At the PET-OMat-S (machine-learned potential) level, Ta₅VPdAu [Pmm2] (superlattice period 1 + 1) shows a volume of 17.2 Å³ per atom.
At the PBEsol level, CoIrPt₂Cu₂ [C2/m] (superlattice period 1 + 1) shows a volume of 13.2 Å³ per atom.
According to PBEsol, ZrS₂ [Fm3̄m] has a volume of 19.8 Å³ per atom.
According to r2SCAN, Sc2Rh4Ni2BC [P4/mmm] (2 + 2 superlattice) has a volume of 12.9 Å³ per atom.
At the r2SCAN level, TaCo4Cu [F-43m] shows a volume of 12.1 Å³ per atom.
According to r2SCAN, Zr₂NbVC₂N₂ [P2/m] (superlattice period 2 + 2) has a volume of 11.2 Å³ per atom.
At the PET-OMat-S (machine-learned potential) level, MoW₃ [Immm] shows a volume of 16.1 Å³ per atom.
According to PBEsol, CaMgPb₂P₄ [I4̄] (superlattice period 3 + 3) has a volume of 28.3 Å³ per atom.